Computed values

Task: estimate the PET-OMAD-S+D3(BJ) (machine-learned potential) result for a nanosheet of WSSe in R3m (1L).
Answer: cleavage energy 0.94 J/m²

Q: What does rev-vdW-DF2 give for a nanosheet of PbO in Pmn21 (1L)?
A: The cleavage energy is 0.28 J/m².

Q: What does r2SCAN+rVV10 give for a nanosheet of rhombohedral CrBr3 (1L)?
A: The cleavage energy is 0.21 J/m².

Task: estimate the r2SCAN+D3(BJ) result for a nanosheet of Bi2OS2 in P4/nmm (1L).
Answer: cleavage energy 0.62 J/m²